First-principles data

Pd 6-mer on monolayer hexagonal BN, lowest total energy among the structures sampled, no cluster-surface reaction; HSE06+D3(BJ)//r2SCAN+rVV10 (remark: the same calculation in r2SCAN+rVV10 missed its lab check); average adatom–adatom binding energy per atom of the cluster, isolated-adatom reference (positive = attractive) 0.89 eV; E<sub>b</sub> = (E<sub>slab</sub> + n E<sub>atom</sub> − E<sub>cluster</sub>/slab)/n 1.86 eV; fragmentation energy, N → 4 + 2 atoms, both fragments adsorbed 1.92 eV
tetragonal (P42/nmc) Hf0.5Zr0.5O2 with Y on 6.25% of the cation sites and compensating vacancies on 1.56% of the O sites, stress-free, one quasi-random Hf15Zr15Y2O63 cell; DFT (PBEsol) (remark: the same calculation in r2SCAN+rVV10 missed its lab check); ε<sub>r</sub>^S (static, mean) 49.0; smallest principal value of ε<sub>r</sub>^S (static) 22.2; median principal value of the static relative permittivity tensor, constant strain 56.7; highest principal static k value at fixed strain 68.2
bare Cu(111), C atom (in C2H5; bonded to 3 H and C) of reacted ZnEt2 (split into C2H5Zn (on Cu) and C2H5 (on Cu)), coverage 0.67 per nm²; RPBE ΔSCF on r2SCAN+rVV10 geometries (remark: not checked against measurements; other products may be lower); ΔE<sub>B</sub>(C 1s) relative to C bonded to 3 H and C in ZnEt2(g), after adding the adsorbate-free surface's work function Φ -1.33 eV
α-cristobalite SiO<sub>2</sub> (101) with silanol number α<sub>OH</sub> = 4.9 nm⁻² (single silanols), C atom (in a molecule with no bond to the surface; bonded to 3 H and N; one of 2 alike) of intact adsorbed HNMe2, surface coverage 0.61 nm⁻²; r2SCAN ΔSCF on r2SCAN+rVV10 geometries (remark: not checked against measurements); core-level C 1s binding-energy shift (relative to C bonded to 3 H and N in gaseous HNMe2) -0.08 eV; initial-state part of the C 1s shift (relative to C bonded to 3 H and N in gaseous HNMe2) 0.72 eV; final-state (screening) part of the C 1s shift (relative to C bonded to 3 H and N in gaseous HNMe2) -0.80 eV
2,2,6,6-tetramethyl-3,5-heptanedione (enol) adsorbed on Mo(110), with half a layer of O in threefold hollows (2×1), coverage 0.55 per nm², intact; r2SCAN+rVV10 (remark: at best metastable, as a reacted form is lower in r2SCAN+rVV10); sum of the net atomic Bader charges over the adsorbate 0.03 e; work function shift upon adsorption -1.10 eV
the gas-phase reaction MoH2Cp2 + Si(OH)(NH2)3 → MoH(OSi(NH2)3)Cp2 + H2, second reactant: a molecular model of a silanol on nitride; surface modeled: silicon nitride; PBE0-D3(BJ)//ωB97X-D3(BJ) (remark: not checked against measurements); enthalpy of activation at 298 K (singlet pathway, from separated reactants) 195.0 kJ/mol
tetragonal Cu-Al compound CuAl<sub>2</sub> [I4/mcm], (301) facet, outer planes as cut: Cu/Al/Al/Cu at depths of 0.0/0.4/0.5/0.9 Å, axes: 6.0 × 6.0 × 4.9 Å; r2SCAN+rVV10//rev-vdW-DF2 (remark: not checked against measurements); E<sub>vac</sub> − E<sub>F</sub> 4.20 eV
a-In–Ga–Zn–O with cation ratio In:Ga:Zn = 1:2:1, O atom (bonded to 2 Ga and 1 Zn; 3.06 Å from the defect) at an O vacancy (charge +2; the missing O was bonded to 2 In and 1 Ga; nearest metals In at 2.4 Å, Ga at 2.6 Å, Ga at 2.8 Å, In at 3.0 Å and Ga at 3.2 Å); HSE06 on r2SCAN geometries (remark: such values missed their lab check; a learned potential made the glass); ¹⁷O C_Q 5.39 MHz
CoSi2 [Fm-3m], free-standing 1.64 nm diameter [100] nanowire, 90 atoms per repeat, as Co30Si60; RPBE on rescaled r2SCAN geometries (remark: partly reconstructed from the ideal cut); N(E<sub>F</sub>) 0.433 states/(eV atom)
amorphous InGaZnO4, O atom (bonded to 1 Ga and 2 Zn; 3.44 Å from the defect) at an O vacancy holding two H (charge 0; as two H on metals; the missing O was bonded to 1 Ga and 2 Zn; nearest metals Zn at 1.5 Å, Zn at 2.7 Å, Zn at 2.8 Å, Zn at 3.5 Å and Ga at 3.5 Å); DFT (r2SCAN) (remark: not checked against measurements; a learned potential made the glass; the structure isn't a minimum in HSE06; includes a lasting rearrangement of the glass; with the core hole its sign may differ); O 1s XPS binding energy shift (initial-state approximation) referenced to the mean of all O sites in the defect-free film -0.07 eV; initial-state contribution to the O 1s binding energy shift, referenced to the same atom with no defect present -0.09 eV
gas-phase dissociative electron attachment e⁻ + ZrCl(NMe2)2 → Zr(NMe2)2 + Cl⁻; B2GP-PLYP-D3(BJ)//ωB97X-D3(BJ) (remark: not checked against measurements; a ground state's spin is unsure); thermochemical onset at 0 K 2.04 eV
o-HfO<sub>2</sub> [Pca2<sub>1</sub>], H at an interstitial site adjacent to a Hf-site vacancy, charge state -3, C1 symmetry; DFT (r2SCAN); H–O bond length at the defect 0.968 Å; H···A distance (A = nearest acceptor faced by the defect H, here O) 2.322 Å; total magnetic moment (spin contribution) 0 Bohr magnetons
a-In-Zn-O (cation ratio In:Zn = 2:1), H on metal at an O vacancy holding one H (charge -1; with two electrons trapped on metals); DFT (r2SCAN) (remark: such values missed their lab check, which had only other elements; a learned potential made the glass; most sites may ionize in a larger cell; some sites aren't minima in HSE06; most sites include a lasting rearrangement of the glass; most sites are probably less stable than at charge +1); ²H quadrupole coupling e²qQ/h (C_Q), average magnitude over 4 sites 0.056 MHz; ²H nuclear quadrupole coupling constant C_Q (absolute value, minimum over 4 sites) 0.052 MHz; ²H nuclear quadrupole coupling constant C_Q (absolute value, maximum over 4 sites) 0.062 MHz; standard deviation (1σ) of the magnitude of the ²H quadrupolar coupling constant C_Q over 4 sites 0.005 MHz
added In atom in a-Ta<sub>2</sub>O<sub>5</sub>, in the +1 charge state, mean over the most stable site of each cell; DFT (r2SCAN) (remark: this method missed its lab check; a learned potential made the glass); shortest interatomic distance from In 2.36 Å
TiSi<sub>2</sub>(001) (Strukturbericht C54, clean surface), surface Ti atom (bonded to 8 Si, and to Cl of the adsorbate; level with the adsorbate-free surface's top heavy atom) beside intact adsorbed HCl, surface coverage 0.64 nm⁻²; r2SCAN ΔSCF on r2SCAN+rVV10 geometries (remark: its lab check passed, but had no case like this; the thin slab distorts; the surface is metastable, as it has a lower form; at best metastable, as a reacted form is lower); titanium 2p3/2 core-electron binding energy shift (ΔCEBE) from the same level in the substrate 0.53 eV; Ti 2p3/2 BE shift from the substrate line (initial-state part only) 0.89 eV; final-state contribution to the Ti 2p3/2 core-level shift relative to the substrate peak -0.36 eV
unsupported 6-cation-layer (001) slab cleaved from ferroelectric o-Hf<sub>0.5</sub>Zr<sub>0.5</sub>O<sub>2</sub> (Pca21), polar axis along c, alternating Hf/Zr layers, uptake of 1 H<sub>2</sub>O per 26 Å² on each face, face polarity labels taken from the as-cut slab; HSE06 on r2SCAN+rVV10 geometries (remark: not checked against measurements; the film left that phase as it relaxed, and what it became depends on the search); surface excess energy per unit area relative to the parent crystal and gaseous H<sub>2</sub>O at 0 K, averaged over both sides 0.458 J/m²; energy with respect to the bulk monoclinic (P21/c) phase and isolated H<sub>2</sub>O at 0 K 193.1 meV per cation
zincblende CdS, Fe-on-Cd substitution; DD-RSH-CAM; closest iron–sulfur distance, charge state +1 2.35 Å; off-center displacement of Fe (charge state +1) 0.01 Å; closest iron–sulfur distance, charge state 0 2.45 Å; off-center displacement of Fe (charge state 0) 0.03 Å
gas-phase ion-pair formation e⁻ + SiF4(thf) → SiF3(thf)⁺ + F⁻ + e⁻, thf: tetrahydrofuran; r2SCAN-D4//ωB97X-D3(BJ) (remark: not checked against measurements); thermochemical onset at 0 K 8.51 eV
reaction Ir(EtCp)(cod)* → Ir(cyclo[CCH2CH2CHCHCH2CH2CH])(EtCp)* + H* on Ir(111), cod: 1,5-cyclooctadiene; harmonic transition-state theory on RPBE//rev-vdW-DF2; log10 of the reverse rate constant in s⁻¹ at 300 °C, per site at unit coverages -2.5; log10 γ at 300 °C, γ = reaction probability per gas-surface collision -15.5
Br-covered Si(001)-2×1, reaction H(g) + Br* → HBr(g) (abstraction by a radical) at a surface Si atom, 2.36 nm² cell; transition-state theory on RPBE//r2SCAN+rVV10 (remark: r2SCAN+rVV10 missed its lab check on barriers); log₁₀ of the rate of crossing the barrier from the gas, per free site, in s⁻¹, at p = 1 Torr and T = 400 °C 4.9; log₁₀ of the rate of crossing the barrier from the gas, per free site, in s⁻¹, at p = 1 Torr and T = 600 °C 5.1; log₁₀ of the rate of crossing the barrier from the gas, per free site, in s⁻¹, at p = 1 Torr and T = 800 °C 5.3; log₁₀ of the rate of crossing the barrier from the gas, per free site, in s⁻¹, at p = 1 Torr and T = 1000 °C 5.4
the gas-phase dissociation Pd(PMe3) → Pd + PMe3; CCSD(T)//ωB97X-D3(BJ) (remark: not checked against measurements); bond dissociation energy (BDE) at 0 K 2.16 eV
trisilylamine adsorbed on Ru(0001), with a full layer of H in fcc hollows, coverage 0.99 per nm², intact; r2SCAN+rVV10; sum of the net atomic Bader charges over the adsorbate -0.01 e; work function shift upon adsorption -0.09 eV
non-crystalline Hf<sub>2</sub>Si<sub>2</sub>O<sub>5</sub>N<sub>2</sub>, reaction Hf-N + NH3 → Hf-NH2 + H-N of one molecule with one Hf-N bond, at a typical Hf–N linkage of 2.38 Å, target Hf bonded to 4 O and 2 N, leaving N to 2 Si and 2 Hf, with Hf–N–X angles of 94°, 96° and 141°; r2SCAN on r2SCAN+rVV10 geometries (remark: the same calculation in r2SCAN+rVV10 missed its lab check on reaction energies; a learned potential made the glass; other bonds change too; the search is unsure in glasses with a metal); energy change on reaction, starting from the free gas and the gas-free glass (negative when favoured) 0.97 eV
isolated neutral Te–Os atom pair, zero of energy at infinitely separated atoms, lowest electronic state obtained; scalar-relativistic PBE0 (remark: not checked against measurements; lacks spin-orbit coupling, which matters here); interaction energy ΔE<sub>int</sub> at 1.2 Å 130.1 eV; interaction energy ΔE<sub>int</sub> at 1.3 Å 84.78 eV; interaction energy ΔE<sub>int</sub> at 1.4 Å 54.16 eV; interaction energy ΔE<sub>int</sub> at 1.5 Å 33.69 eV; interaction energy ΔE<sub>int</sub> at 1.6 Å 20.29 eV; interaction energy ΔE<sub>int</sub> at 1.8 Å 5.918 eV